Simulation summary

compound, symmetry, system, theory, remark, result
AsPN₂Cl₄, Cm, "ε_[010] = +4.5%, uniaxial", PBE+D3(BJ), -, volume 24.9 Å3/atom
Mg₂Zn₃S₄Se, R3m, -, GGA-PBE, doubtful: it includes the strain energy of another functional's geometry, formation energy -1.02 eV per atom